DFT results

formula & symmetry & case & method & result \\
\hline
L10 PdPt & P4/mmm & - & r2SCAN & density of states within about 0.2 eV of the Fermi level 1.702 states/eV per atom; mean Fermi velocity 3.497 10⁵ m/s \\
LaYMn$_{2}$O$_{6}$ & P$\bar{3}$m1 & - & PBEsol & energy of formation -2.61 eV/atom \\
CdZn$_{5}$S$_{6}$ & P3m1 & +3% biaxial strain in the (0001) plane & PBEsol & strain normal to the (0001) plane -1.898 % \\
CPb$_{3}$ & P$\bar{4}$m2 & - & PBEsol & energy of formation 0.88 eV/atom \\
ordered W$_{0.5}$Mo$_{0.5}$N & P6$_{3}$/mmc & +3% uniaxial strain along [1-100] & PBEsol & mean transverse strain -0.751 % \\
ZrSi2N4 & Pm & - & PBE & lattice constant a 7.857 Å; lattice constant b 3.087 Å; lattice constant c 7.864 Å; density 3.881 g/cm³; mean distance to the nearest neighbour 1.801 Å; β of the conventional cell 114.1 ° \\
NbWHf2O8 & Pm & - & PBEsol & energy of formation -2.84 eV/atom \\
Ga$_{3}$ScO$_{6}$ & R32 & - & MACE-MPA-0+D3(BJ) (machine-learned potential) & volume 10.3 Å³/atom \\